Computed values

[transition-state theory on optB88-vdW//r2SCAN+rVV10] bare TiN(100), reaction C2H5O* → C2H4O + H* at a full inhibitor layer of ethanol (bound by EtOH → C2H5O* + ½ H2; 6.7 per nm²), 1.78 nm² cell (remark: r2SCAN+rVV10 missed its lab check on layers' densities and losses; a structure isn't fully relaxed; an approximate top, which may be no true saddle; the reference surface relaxed to a lower form; the saddle may be that of another motion; with estimated vibrations): log10 of the forward reaction rate constant in s⁻¹, T = 250 °C = -12.7
[transition-state theory on optB88-vdW//r2SCAN+rVV10] bare (001) face of TiSi2 in the C54 structure (Strukturbericht notation), reaction C2H5O* → C2H5* + O* at a full inhibitor layer of ethanol (bound by EtOH → C2H5O* + H*; 5.1 per nm²), 1.57 nm² surface unit cell (remark: r2SCAN+rVV10 missed its lab check on layers' densities and losses; a lower path may exist; other bonds change too; the slab has a lower form; with estimated vibrations): log10 of the forward reaction rate constant in s⁻¹, T = 250 °C = -1.3
[transition-state theory on rev-vdW-DF2//r2SCAN+rVV10] pristine W(110), reaction C4H9S* → C4H8 + SH* at a full inhibitor layer of butanethiol (bound by BuSH → C4H9S* + ½ H2; 6.1 per nm²), 1.48 nm² surface unit cell (remark: r2SCAN+rVV10 missed its lab check on layers' densities and losses; with estimated vibrations): log10 of the forward reaction rate constant in s⁻¹, T = 250 °C = -3.0